Simulation summary

Compound; Symmetry; Case; Method; Remark; Isotropic ⁶⁹Ga hyperfine coupling a [MHz]; Axial ⁶⁹Ga hyperfine coupling b (A∥ = a + 2b) [MHz]
wurtzite GaN; P63mc; Na on Ga's site, charge -1, spin 1/2, about Cs symmetry, nucleus: Ga with 4 N at 1.94 to 1.95 Å, 3.43 Å from the atom with the most spin; PBEsol on HSE06 geometries; the isotropic part lacks core polarization; -11.4; 0.45